Crystal  System  Theory  Remark  (+1/0) charge transition level above the VBM of orthorhombic HfO2 [eV]  (0/-1) charge transition level above the VBM of orthorhombic HfO2 [eV]
hydrogen at an interstitial site near the junction of orthorhombic-phase HfO2(100) and amorphous SiO2  4.0 Å inside o-HfO2 from interface #2, 1 O neighbours at charge +1, 3 Hf neighbours at charge -1  HISS  one site in one model; a metastable level in HSE06; the H stays a proton, with its electrons on the stack's own atoms; the same calculation in HSE06 missed its lab check  5.95  3.35